| Compound | Space group | System | Theory | Remark | Formation energy per atom [eV per atom] |
|---|---|---|---|---|---|
| rhombohedral CaSnCl6 | R-3 | - | PBEsol | - | -1.50 |
| In5Ga3P8 | C2/m | - | r2SCAN+rVV10 | doubtful: it includes the strain energy of another functional's geometry | -0.07 |
| orthorhombic LaInHgTe3 | Cmcm | - | PET-OMat-S (machine-learned potential) | - | -0.76 |
| TiPt3Al5 | Imm2 | - | PBEsol | - | -0.82 |
| tetragonal LaIr2Ga2 | P4/nmm | - | r2SCAN | - | -0.82 |
| Ga4As3N | Pm-3m | - | PBEsol | - | 0.26 |
| tetragonal BaSrCa4P2As2 | I4mm | - | HSE06 | - | -1.11 |
| trigonal Ta3W2CN4 | P3m1 | - | r2SCAN+SOC | - | -0.82 |
| Pb2CdSn2S5 | R3m | - | WC | doubtful: it includes the strain energy of another functional's geometry | -0.64 |
| orthorhombic Ba2LaAcO4Br2 | Amm2 | - | r2SCAN+rVV10 | - | -3.28 |
| monoclinic PbBiTe3 | P21/m | - | rev-vdW-DF2 | - | -0.20 |
| monoclinic Cd2TaN3 | C2/m | - | r2SCAN | - | -0.28 |
| monoclinic Cd2SnS3 | C2/c | - | rev-vdW-DF2 | doubtful: it includes the strain energy of another functional's geometry | -0.61 |
| cubic Hf4BC3 | Pm-3m | - | MS2 | - | -0.83 |
| VCoGe | P4/nmm | - | RPA@r2SCAN | doubtful: it includes the strain energy of another functional's geometry | 0.03 |
| ZrMo3Se8 | R-3m | - | r2SCAN+rVV10 | - | -0.70 |
| orthorhombic GaAlBi2 | Pmm2 | - | PET-OMAD-S (machine-learned potential) | - | 0.09 |
| PtCu5Al4 | P3m1 | - | MACE-MPA-0 (machine-learned potential) | - | -0.07 |
| orthorhombic NiNb2O6 | Cmmm | - | r2SCAN | not the ground state | -2.54 |
| orthorhombic Cu3VSe4 | Pmn21 | - | MACE-MPA-0 (machine-learned potential) | - | -0.34 |
| orthorhombic CdPbPSb | I212121 | - | r2SCAN | - | 0.04 |
| Zr2WAl2 | P4/mbm | - | RPA@r2SCAN | - | -0.23 |
| KScSe2 | P3m1 | - | r2SCAN | - | -1.77 |
| rhombohedral FeSnPb2O6 | R-3 | ordered, space group R-3, 0% unlike pairs | r2SCAN+rVV10 | - | -1.49 |